DFT results

[r2SCAN] CaNiCo2O6 (space group Pnma): calculated band gap = 0.46 eV
[r²SCAN+U] copper molybdenum oxide Cu2MoO4 (space group C2/c): volume = 12.5 Å³/atom
[r²SCANh] Rb4Hf4Ge3O16 (space group P-4): electronic permittivity = 2.43, lowest optical vibration at Γ = 27 cm⁻¹, highest vibration at Γ, with the longitudinal shift = 869 cm⁻¹
[r2SCAN] ordered Mg0.25Zn0.75O (space group P3m1): shear modulus = 44 GPa, Young's modulus = 120 GPa
[r²SCAN+rVV10] InSbSeS2 (space group R-3m): energy of formation = -0.48 eV/atom
[r²SCAN+U] copper beryllium oxide CuBeO2 (space group P4_2/mmc), temperature: 300 (remark: without scattering by spins): lattice thermal conductivity in its best direction at 300 K by the Boltzmann equation in r2SCAN+U = 84.05 W/(m K), mean lattice thermal conductivity with one isotope of each element at 300 K by the Boltzmann equation in r2SCAN+U = 74.39 W/(m K), lattice thermal conductivity along a at 300 K by the Boltzmann equation in r2SCAN+U = 84.05 W/(m K), lattice thermal conductivity along b at 300 K by the Boltzmann equation in r2SCAN+U = 84.05 W/(m K), lattice thermal conductivity along c at 300 K by the Boltzmann equation in r2SCAN+U = 44.70 W/(m K)
[r2SCAN] BaGa3AlThN6 (110) surface (space group P1): surface energy = 1.16 J/m2
[r2SCAN] lutetium hafnium nitride LuHfN2 (space group P4/nmm), no spin: volume = 12.3 Å³/atom